Calculations on a Zn atom (bonded to 3 O; to 4 O without the defect; 1.76 Å from the defect) at an O vacancy holding one H (charge -1; as H on metal; the missing O was bonded to 1 In and 2 Zn; nearest metals Zn at 1.6 Å, Zn at 1.8 Å, In at 1.8 Å, Zn at 2.8 Å and In at 2.9 Å) in non-crystalline In–Ga–Zn oxide with [In]:[Ga]:[Zn] = 1:1:4 with HSE06 on r2SCAN geometries (remark: such values missed their lab check; a learned potential made the glass; metals trap two of the electrons, and in HSE06 such forms are almost never as stable as charge +1) yield a ⁶⁷Zn quadrupole coupling constant (C_Q) of 18.3 MHz. With HSE06 ΔSCF, we obtain for an O atom (bonded to 2 Si at 1.64 to 1.70 Å with an angle of 152°; 2.5 Å from the defect's centre; 2.7 Å into the amorphous Si4O5N2 from the interface) at an O vacancy with added F (charge +1; 0.3 Å into the amorphous Si4O5N2 from the interface) in a stack of Si4O5N2/Si(001) stack (remark: atoms' shifts narrowly missed their lab check; one small model of the interface) an O 1s core-electron binding energy shift (ΔCEBE), zeroed at the interior average of the amorphous Si4O5N2 film without the defect of 1.13 eV. Calculations on a C atom (bonded to 3 H and Si; one of 3 alike) of intact adsorbed SiMe3(OH) on hydroxylated monoclinic HfO2(-111), with 2.3 terminal OH and 2.3 bridging OH per nm² (coverage 0.76 per nm²) with r2SCAN ΔSCF on r2SCAN+rVV10 geometries (remark: not checked against measurements) yield a core-level C 1s binding-energy shift (relative to C bonded to 3 H and Si in gaseous SiMe3(OH)) of -0.48 eV, an initial-state part of the C 1s shift (relative to C bonded to 3 H and Si in gaseous SiMe3(OH)) of 0.59 eV and a final-state (screening) part of the C 1s shift (relative to C bonded to 3 H and Si in gaseous SiMe3(OH)) of -1.07 eV. Calculations on the gas-phase silylation MoO2(acac)2 + SiHCl3 → MoO2(SiCl3)(acac) + Hacac (Hacac: acetylacetone (enol), acac: acetylacetonate) with PW6B95-D3(BJ)//ωB97X-D3(BJ) (remark: not checked against measurements; a species has a lower, rearranged form) yield a molar reaction enthalpy ΔrH at T = 298 K of 77.3 kJ mol⁻¹. With DFT-PBEsol, we obtain for diffusion of the pair of substitutional Cl and a vacancy on Cu sites along the (112)[1-10] symmetric tilt grain boundary in θ-CuAl2 (remark: not checked against measurements; a path might leave an antisite behind; the defect's lowest form includes an antisite, and might come apart; a lower path may exist) a lowest-direction migration energy relative to bulk of 1.18 eV and a migration barrier in the easiest direction minus the bulk's, plus the segregation energy of -0.19 eV. With PBEsol ΔSCF on HSE06 geometries, we obtain for an O atom (bonded to 2 Si at 1.63 to 1.66 Å with an angle of 130°; 3.4 Å from the defect's centre; 0.8 Å into the amorphous SiO2 from the interface) at a Si dangling bond (backed by three Si) (charge 0; spin moment 1 μB; 0.8 Å into the Si0.75Ge0.25 from the interface) in a stack of SiO2 on strained Si0.75Ge0.25(001) lattice-matched in plane to Si (remark: atoms' shifts narrowly missed their lab check; one small model of the interface; the alloy is an ordered stand-in; the mean of any spin-split line) a defect-induced shift in the O 1s binding energy of the same atom of -0.03 eV. Calculations on the Fe_4 cluster on a 1T-HfS2 monolayer (unreacted with the surface) with HSE06+D3(BJ)//r2SCAN+rVV10 (remark: the same calculation in r2SCAN+rVV10 missed its lab check; the program warned about an electronic state) yield a heaped or upright form energy, taken relative to the flat-lying form of 0.16 eV. With DFT-r2SCAN, we obtain for a vanadium-for-tungsten substitution in tungsten nitride (WN) [Pm-3m] (rich limits set by the pure elements or spontaneous vacancies, ignoring other compounds) (remark: not checked against measurements) a V impurity formation energy in the W-rich limit, referenced to bulk V of -0.71 eV and a V impurity formation energy in the N-rich limit, referenced to bulk V of -1.67 eV. Calculations on the Ag(C) defect in diamond (C) (charge -2, spin 1/2, about Cs symmetry, nucleus: C with 4 C at 1.49 to 1.56 Å, 1.49 Å from the atom with the most spin, mean of 3 alike) with PBEsol on HSE06 geometries yield an isotropic ¹³C hyperfine coupling constant of -11.3 MHz, a dipolar ¹³C hyperfine coupling constant T (A∥ = a_iso + 2T) of -0.69 MHz and a Voronoi spin population of the atom of 0.003 electrons. Calculations on a vanadium-for-yttrium substitution in yttrium aluminum nitride (YAl3N4) [Cm] (an ordered alloy) with r2SCAN with HSE06 band edges (remark: such peaks were too low in GaN; this method missed its lab check on levels) yield an emission peak energy for radiative electron capture in charge state +2 of 1.45 eV. With DFT-PBEsol, we obtain for the band of the O-H stretch of hydrogen-bonded OH bonded to Ga and In (the lower in wavenumber of 2 such; one mode per cell) at the reacting site after the step O-H* + WF6 → O-WF5* + HF on a-InGaZnO4 (6.9 OH/nm²) (1.2 nm² cell) (remark: one small patch, and a learned potential made the glass; the product may have lower forms) a mean internuclear distance r of the bonds taking part in the stretch of 1.009 Å. Calculations on an H interstitial near the HfO2/GaAs(110) interface (1.7 Å into the amorphous HfO2 from interface 2, the lower (110) face of GaAs against HfO2, bonded to 1 O at charge +1, bonded to 1 Ga + 1 Hf at charge -1, Fermi level at the VBM of GaAs, against H2 molecules) with HISS (remark: one site in one model; the H stays a proton, with its electrons on the stack's own atoms; not checked against measurements) yield a defect formation energy E_f for q = 0 of 0.95 eV. Calculations on an O atom (bonded to 3 Ga; 2.62 Å from the defect) at an O vacancy (charge 0; the missing O was bonded to 3 Ga; nearest metals Ga at 1.4 Å, Ga at 1.5 Å, Ga at 2.3 Å, Ga at 3.3 Å and Ga at 3.3 Å) in amorphous Ga2O3 with DFT-r2SCAN (remark: not checked against measurements; a learned potential made the glass; with the core hole its sign may differ) yield an O 1s XPS binding energy shift (initial-state approximation) referenced to the mean of all O sites in the defect-free film of 0.10 eV and an initial-state O 1s core-level binding energy shift relative to the same atom in the defect-free structure of -0.11 eV. With DFT-r2SCAN, we obtain for the Ag(Mg) defect in magnesium zinc selenide (MgZn3Se4) [P-43m] (an ordered alloy) (remark: this charge state isn't settled) a nearest-neighbour Ag–Se distance, charge state +1 of 2.56 Å and a displacement of Ag from the lattice site in charge state +1 of 0.12 Å. With r2SCAN ΔSCF on r2SCAN+rVV10 geometries, we obtain for a C atom (in C5H5FeO3; bonded to H, 2 C and Fe; one of 3 alike) of the adsorbed product of the step O-Fe(C5H5)* + O3 → O-Fe(C5H5O3)* (earlier: FeCp2 binds at O-H and loses Cp as CpH) on α-cristobalite SiO2(101) with 4.9 single silanols per nm² (coverage 0.61 per nm²) (remark: not checked against measurements; the product may have lower forms; less sure, as electrons probably drifted into a level that the hole pulls down) a core-level C 1s binding-energy shift (relative to C bonded to H, 2 C and Fe in gaseous FeCp2) of 0.13 eV and a final-state (screening) part of the C 1s shift (relative to C bonded to H, 2 C and Fe in gaseous FeCp2) of -0.67 eV. Calculations on an O atom (bonded to 2 In and 1 Zn; 2.66 Å from the defect) at an O vacancy (charge +2; the missing O was bonded to 2 In and 2 Zn; nearest metals Zn at 2.1 Å, In at 2.2 Å, In at 2.6 Å, Zn at 2.8 Å and Zn at 3.1 Å) in non-crystalline In–Ga–Zn oxide with [In]:[Ga]:[Zn] = 5:1:6 with DFT-r2SCAN (remark: not checked against measurements; a learned potential made the glass; without the cell's charged background, about 0.2 eV higher per unit of positive charge; with the core hole its sign may differ) yield an O 1s XPS binding energy shift (initial-state approximation) referenced to the mean of all O sites in the defect-free film of 0.12 eV and an initial-state O 1s core-level binding energy shift relative to the same atom in the defect-free structure of 0.49 eV. With rev-vdW-DF2 with spin-orbit coupling, we obtain for a bilayer of GaSe-type Ga2SeTe (Se-Ga-Ga-Te from the bottom) on SnSe2 in AbC BccB stacking (sites lettered from the bottom, anions in capitals, strained to a common lattice) (remark: not checked against measurements; rough, as the gap is nearly or fully closed) a vacuum-aligned VBM at Γ (upper-side vacuum) of -4.802 eV, a VBM weight on layer 1 from the bottom of 0.00 %, a VBM weight on layer 2 from the bottom of 100 %, a CBM at M vs. vacuum (top surface) of -4.894 eV, a fraction of the CBM state localized on layer 1 from the bottom of 94 % and a fraction of the CBM state localized on layer 2 from the bottom of 6 %. Calculations on the breaking of the Si-Ge bond in a cluster model of SiGe, Si(OH)F2-GeH3, on reaction with OH⁻ in the aqueous phase (3 further explicit waters, etchant at 1 mol/L, associative path) with ωB97M-V/SMD//B3LYP-D4 (remark: this method missed its lab check) yield a ΔEel(separated reactants → reactant complex) of -101.7 kJ mol⁻¹, an Eel(TS1) − Eel(separated reactants) for Si–O bond formation with 2 H transfers of -48.6 kJ mol⁻¹, an electronic energy of formation of the first intermediate (adduct) from the isolated reactants of -131.0 kJ mol⁻¹, an electronic energy of the second transition state (Si–Ge bond breaking) with respect to the isolated reactants of -94.6 kJ mol⁻¹, an Eel(INT2, bond cleaved, new group on the center) − Eel(separated reactants) of -112.2 kJ mol⁻¹ and a relative electronic energy of TS3 (H transfer, separated reactants set to zero) of -98.7 kJ mol⁻¹. Calculations on the recoil ejection of H from the surface of pristine Ge(100) in the p(2×2) buckled-dimer reconstruction after an uptake of 3.1 HCl nm⁻² (kick along the outward normal to the H atom, which has 1 H-Ge bond to the surface and lies 0.52 Å below the highest atom, 1.28 nm² cell at 0 K) with DFT-r2SCAN yield a pre-kick H-Ge surface-attachment bond length of 1.54 Å and a pre-recoil Bader charge QB of the H that receives the kick of -0.23 e. With optB88-vdW//rev-vdW-DF2, we obtain for Al(CH3)2F on Al-terminated ZrAl3(110) with the ZrAl₃-type (D0₂₃) structure (remark: the same calculation in rev-vdW-DF2 missed its lab check; some starts fell apart, so it may be short-lived) an adsorption energy ΔE_ads (exothermic negative) of -1.51 eV and a ΔE_form (ref. Al(s), CH4(g), HF(g), H2(g)) of -1.85 eV. Calculations on the (Si(Al) + Te(As)) complex in zinc-blende AlAs [F-43m] (in its lowest form at each charge) with DFT-HSE06 (remark: not checked against measurements) yield a minimum principal component of the elastic dipole tensor for q = 0 (positive = expansive) of 2.0 eV, a middle principal value of the elastic dipole tensor Pij at q = 0 (positive = expands the crystal) of 2.0 eV and a maximum eigenvalue of the elastic dipole tensor Pij for q = 0 (positive = expansive) of 6.5 eV. With RPBE on r2SCAN geometries, we obtain for Ir migration by the vacancy mechanism in TaSi2 [P6222] (on Ta's site, paired with a vacancy of Ta) (remark: not checked against measurements) an impurity–vacancy binding energy (positive if attractive) of 0.36 eV. Calculations on the ligand transfer F* + Si(CH3)3(NMe2) → NMe2* + SiF(CH3)3, which hands NMe2 to the added Zr atom (originally bonded to 6 F) on β-ZrF4(100) with one added ZrF4 unit (1.54 nm² cell) with ωB97M-V//r2SCAN+rVV10 (remark: r2SCAN+rVV10 missed its lab check on barriers; a lower path may exist) yield an Ea from the adsorbed state of 1.22 eV, an energy of the transition state relative to the isolated reactants of -0.22 eV, an Ea,rev (from the adsorbed products) of 0.88 eV and a max_(i<j) (Ej − Ei) along the reaction path, including desorption of 1.36 eV. Calculations on solution-phase oxidation of the Ge-Ge linkage of Ge(GeH3)2(OH)-GeH3 (a molecular cluster representing germanium) by H2O2 together with HF in water (3 further explicit waters, etchant at 1 mol/L, its parts already together, multistep oxidation) with r2SCAN-D4/SMD//B3LYP-D4 (remark: this method missed its lab check) yield a free energy of the pre-reaction complex with respect to the isolated reactants at 25 °C of 9.9 kJ mol⁻¹, a Gibbs free energy of the intermediate (adduct) relative to the separated reactants at 25 °C of 29.7 kJ mol⁻¹, a ΔG(TS2) vs. separated reactants (Ge–O formation, Ge–Ge and O–O scission, H transfer, 25 °C) of 98.8 kJ mol⁻¹ and a ΔG of the product complex vs. separated reactants (25 °C) of -359.8 kJ mol⁻¹.